We ran HSE on the beryllium–sulfur complex (Be_Al–S_N) in wurtzite aluminum nitride (space group P6_3mc, hexagonal) (charge +1, spin 1/2, about Cs symmetry, nucleus: Al with 4 N at 1.89 to 1.90 Å, 2.85 Å from the atom with the most spin) (remark: the isotropic part lacks core polarization) and found that its a_iso(²⁷Al) is 6.57 MHz and its axial part b of the aluminum-27 hyperfine interaction (A∥ = A_iso + 2b) is 0.41 MHz. We ran r²SCAN on HSE06 geometries on a gold substitutional on aluminum (Au_Al) in α-alumina (space group R-3c, rhombohedral) (charge 0, spin 1, about C3 symmetry, nucleus: Al with 6 O at 1.82 to 1.99 Å, 3.25 Å from the atom with the most spin, mean of 3 alike) (remark: the isotropic part lacks core polarization) and found that its a_iso(²⁷Al) is -2.45 MHz and its axial part b of the aluminum-27 hyperfine interaction (A∥ = A_iso + 2b) is 0.36 MHz.